Within r2SCAN+rVV10, cobalt cluster (4 atoms) on SiO₂ (α-cristobalite, (101) surface, 4.9 NH₂ per nm²) (lowest-energy non-flat-lying structure) (remark: may include a change of the surface itself; the surface is metastable, as it has a lower form) is found to have a shortest intracluster Co–Co distance of 2.20 Å, a min. distance to a surface nitrogen atom of 2.02 Å, a q_B(cluster) of -0.04 e, a Σm_Hirshfeld over the cluster atoms (spin only) of 7.9 Bohr magnetons and an adhesion energy relative to the free cluster frozen in its supported geometry (positive = bound) of 2.57 eV.